| Formula | Space group | Case | Method | VBM depth below vacuum [eV] | lab value |
|---|---|---|---|---|---|
| SrY2Te4(111) surface | P2/m, No. 10 | - | r2SCAN+rVV10 | 5.15 | - |
| AgCu2PSe4(001) surface | I-42m, No. 121 | - | DFT (r2SCAN) | 5.04 | - |
| SiS2F12(110) surface | Pnnm, No. 58 | - | r2SCAN+rVV10 | 8.14 | - |
| MoSeS | P-3m1 | (0001) surface | r2SCAN+rVV10 | 5.45 | - |
| W3O8(010) surface | Cmmm, No. 65 | - | r2SCAN+U | 5.78 | - |
| ScInSe2(0001) surface | R-3m, No. 166 | - | r2SCAN+rVV10 | 4.32 | - |
| BaHf(BO3)2(0001) surface | R-3, No. 148 | - | DFT (r2SCAN) | 4.31 | - |
| Lu3InO6(21-31) surface | R-3, No. 148 | - | DFT (r2SCAN) | 5.11 | - |
| ZnN2O2F4(100) surface | C2/m, No. 12 | - | r2SCAN+rVV10 | 6.05 | - |
| CdHfN2(10-14) surface | R-3m, No. 166 | - | DFT (r2SCAN) | 4.18 | - |
| InAl4P5 | I-4 | (120) surface | DFT (r2SCAN) | 5.89 | - |
| HfSnGeS4(001) surface | Pnma, No. 62 | - | r2SCAN+rVV10 | 4.69 | - |
| thorium nitride bromide(001) surface | P4/nmm, No. 129 | - | DFT (r2SCAN) | 6.17 | - |
| ordered PtSe0.2S0.8(121) surface | P4_2/m, No. 84 | - | DFT (r2SCAN) | 5.65 | - |
| SbSiSe3(0001) surface | R-3, No. 148 | - | r2SCAN+rVV10 | 5.39 | - |
| ZnNi(BO3)2(10-14) surface | R-3, No. 148 | no spin | r2SCAN+U | 7.68 | - |
| brookite TiO2 | Pbca | (021) surface | DFT (r2SCAN) | 7.65 | TiO2 (phase not stated): ionisation energy 7.3 eV |
| silicon monophosphide(0001) surface | P6_3/mmc, No. 194 | - | DFT (r2SCAN) | 5.80 | - |
| RbB2PO6(001) surface | I4_1/acd, No. 142 | - | DFT (r2SCAN) | 7.25 | - |
| ZnGaAsS(11-20) surface | R3m, No. 160 | - | r2SCAN+rVV10 | 5.44 | - |
| strontium metaborate(010) surface | Pccn, No. 56 | - | DFT (r2SCAN) | 6.24 | - |
| CaC2-type barium dicarbide(110) surface | - | - | r2SCAN+rVV10 | 4.41 | - |
| nickel(II) dichromate(001) surface | P2_1/c, No. 14 | - | r2SCAN+U | 8.26 | - |
| Ba2Pb(100) surface | C2/m, No. 12 | - | DFT (r2SCAN) | 1.99 | - |